Calculated properties

LiCa2Pt4Si3 (lithium calcium platinum silicide) [P-4m2]
functional: r2SCAN meta-GGA
N(EF) with SOC: 0.52 per eV per atom
E_coh with spin-orbit coupling: 5.02 eV atom⁻¹

Sr2CuZn3Sn4 [P-4m2]
functional: r2SCAN meta-GGA
N(EF) with SOC: 0.29 per eV per atom

Y8C3Te2 [C2/m]
functional: r2SCAN meta-GGA
N(EF) with SOC: 0.57 per eV per atom

CaAg4Au8 [I4/mmm]
functional: r2SCAN meta-GGA
N(EF) with SOC: 0.25 per eV per atom

Co3IrSe8 (cobalt iridium selenide) [C2/m]
functional: r2SCAN+rVV10
N(EF) with SOC: 0.63 per eV per atom

Mg4Pt2InGe (magnesium platinum indium germanide) [P-6m2]
functional: r2SCAN meta-GGA
N(EF) with SOC: 0.16 per eV per atom

Y4Ta2Sn3C3 (yttrium tantalum tin carbide) [C2/c]
functional: r2SCAN meta-GGA
N(EF) with SOC: 0.34 per eV per atom

La2Pt9Zn intermetallic [Cmmm]
functional: r2SCAN meta-GGA
N(EF) with SOC: 0.45 per eV per atom
E_coh with spin-orbit coupling: 5.47 eV atom⁻¹

SrNi2Ir3 intermetallic [P6/mmm]
functional: r2SCAN meta-GGA
N(EF) with SOC: 1.01 per eV per atom

TiWCo6 intermetallic [Cmmm]
functional: r2SCAN meta-GGA
N(EF) with SOC: 0.51 per eV per atom
E_coh with spin-orbit coupling: 5.01 eV atom⁻¹

ordered Ta0.5Nb0.5W3 [P4/mmm]
functional: r2SCAN meta-GGA
N(EF) with SOC: 0.38 per eV per atom
E_coh with spin-orbit coupling: 7.51 eV atom⁻¹

Fe2HfAl intermetallic [Fm-3m]
functional: r2SCAN meta-GGA
N(EF) with SOC: 0.91 per eV per atom
E_coh with spin-orbit coupling: 4.88 eV atom⁻¹

Y10NiSb5 (yttrium nickel antimonide) [Pmc21]
functional: r2SCAN+rVV10
N(EF) with SOC: 0.57 per eV per atom

Tl3MnO6 (thallium manganese oxide) [R-3]
functional: r2SCAN meta-GGA
N(EF) with SOC: 0.18 per eV per atom

Ir3Zn4 intermetallic [P63/m]
functional: r2SCAN meta-GGA
N(EF) with SOC: 0.45 per eV per atom
E_coh with spin-orbit coupling: 3.73 eV atom⁻¹

RhPd5Pt4 intermetallic [C2/m]
functional: r2SCAN meta-GGA
N(EF) with SOC: 1.37 per eV per atom